compound, space group, method, volume [Å³ per atom]
Ca2LaZn2Si2, R-3m, r²SCAN+rVV10, 25
CaLa4Y5, C2/m, r2SCAN, 36
Ca₂Cr₂N₃, C2/m, r2SCAN, 13
ordered Ta₁.₅Nb₁.₅Ru, Immm, r2SCAN, 17
InTiNbO₆, P3̄1c, r2SCAN, 12
Cu₆Ga₆Sn, Immm, r2SCAN, 15
Ta₂W₄Mo, R3̄m, r2SCAN, 16
Li2LaCeS4, P2/m, r2SCAN, 23